Task: estimate the PBEsol result for alpha-cristobalite SiO2 (P41212).
Answer: ΔE relative to Ima2 -4.31 meV per atom

Q: What does GW (G₀W₀@PBEsol) give for cubic perovskite RbMgF3 (No. 221)?
A: The calculated Eg (direct) is 11.42 eV.